Computed values

When Cd₅Se₃Te₂ in #44 is calculated with DFT-PBE, the V/N is 31.9 A^3/atom.
When Hf₅NbC₆ in #12 is calculated with DFT-r2SCAN, the density of electronic states g(E) within roughly 0.4 eV on either side of the Fermi level is 0.165 states/eV per atom.
When an atomically thin sheet of ZrTiSe₄ in #10 (3 layers thick) is calculated with DFT (LDA), the workfunction is 5.54 eV.
We ran PBE+D3(BJ) on the GeSiO₄ (001) surface in #14 (9.4-Å-thick slab) and found that its calculated band gap E_g is 2.52 eV.
When W2TiMoSi8 in P-1 is calculated with MACE-MPA-0 (machine-learned potential), the G_Hill is 167.0 GPa, the Young's modulus E in the Hill approximation is 406.4 GPa, the maximum phonon frequency at Γ (simulation cell) is 385.8 cm-1 and the ΔE_mix vs. C2/m WMoSi₄ and C2/m WTiSi₄ is -15.51 meV atom⁻¹.
We ran DFT (LDA) on the tetragonal zirconia (100) surface (7.2-Å-thick slab) and found that its ionization potential is 6.21 eV.
We ran DFT-PBE on a neutral Se vacancy (site 2 of 5) in Pt4S3Se5 in P3m1 (36-atom cell) and found that its density of electronic states g(E) within roughly 0.4 eV on either side of the Fermi level is 0.244 states/eV per atom.
We ran PET-OMat-S (machine-learned potential) on HfZr₃Ge₂Si₆ in #5 and found that its G_Hill is 80.49 GPa, its Young's modulus E in the Hill approximation is 196.9 GPa, its maximum phonon frequency at Γ (simulation cell) is 329.0 cm-1 and its ΔE_mix vs. C2 Hf₂GeSi₃ and C2 Zr₂GeSi₃ is -0.177 meV atom⁻¹.
We ran DFT-PBE on the InGaAlP₃ (010) surface in #8 (3.9-Å-thick slab) and found that its ionization potential is 5.66 eV.
When V_Hf× in TiHfCN in #160 (28-site supercell, all Δμ = 0 relative to the elemental phases) is calculated with BLYP (remark: doubtful: it includes the strain energy of another functional's geometry), the E_form is 4.00 eV.
When Al₇SnSe₆S₂ in #156 (short dopant–dopant distance) is calculated with rev-vdW-DF2 (remark: doubtful: it includes the strain energy of another functional's geometry), the pair association energy (negative favors association) is -0.094 eV.
When the WMo₃N₄ (11-20) surface in #187 (7.1-Å-thick slab) is calculated with PET-OMat-S (machine-learned potential), the surface energy is 2.17 J m-2.
We ran PBE+U on Liᵢ× in manganese(II) oxide in #166 (28-atom supercell) (remark: doubtful) and found that its total spin moment m_s of the cell is 0.212 μB and its largest on-site spin moment is 4.591 μB.
When the HfTaCN (11-20) surface in #160 (7.9-Å-thick slab) is calculated with DFT-PBEsol, the workfunction is 3.64 eV.
We ran DFT-PBEsol on HfWN₂ in #187 and found that its lowest zone-center optical phonon frequency (negative if imaginary) is 131.2 cm-1.
We ran PET-OMat-S (machine-learned potential) on the Ba₂MnO₃ (001) surface in #15 (19.0-Å-thick slab) (remark: not the ground state) and found that its surface energy is 0.61 J m-2.
We ran DFT (LDA) on the dicobalt boride (101) surface in #140 (7.9-Å-thick slab) and found that its net spin moment is 0.59 μB per atom.
When the NaSnN (11-20) surface in #186 (6.6-Å-thick slab) is calculated with DFT-PBEsol, the mean NN distance is 2.151 angstrom, the extent of the slab's atomic coordinates along the surface normal is 6.239 angstrom and the smallest interatomic separation is 2.010 angstrom.
When MgZnO₂ in #65 is calculated with DFT-PBE, the maximum phonon frequency at Γ (simulation cell) is 571.6 cm-1 and the ΔE_mix vs. P42/mnm ZnO and P42/mnm MgO is -5.035 meV atom⁻¹.
We ran DFT (LDA) on the SiGe (010) surface in #25 (5.9-Å-thick slab passivated with hydrogen) and found that its surface energy referenced to the bulk and molecular H₂ is 0.059 J m-2.
When an atomically thin sheet of lanthanum oxyiodide in #129 (1-layer) is calculated with PET-OMAD-S+D3(BJ) (machine-learned potential), the cleavage energy E_cl is 0.52 J m-2.
We ran PBEsol+D3 on the antifluorite lithium selenide (111) surface in #225 (13.7-Å-thick slab) and found that its calculated smallest valence-to-conduction band gap at the same k-point is 3.483 eV.
We ran DFT-PBEsol on the molybdenum mononitride (11-20) surface in #194 (5.7-Å-thick slab) and found that its surface energy is 2.61 J m-2.
When the Sn₄C₃Ge (11-20) surface in #156 (9.4-Å-thick slab) is calculated with DFT-PBE (remark: doubtful: the gap is so narrow that the bands may be crossed or inverted), the calculated band gap E_g is 0.04 eV.